First-principles data

Crystal, Case, Functional, Remark, Bader atomic charge of Ag at the TS of the hop [e], net spin moment at the migration saddle point [μB], Distance from Ag to its nearest atom at the transition state of migration [angstrom], Network deformation energy of the glass in the activated state of the diffusion hop [eV]
Ag atom inserted into amorphous La2Si2O7, "q = 0, cell-to-cell mean", r2SCAN, a learned potential made the glass, 0.18, 1, 2.32, 1.43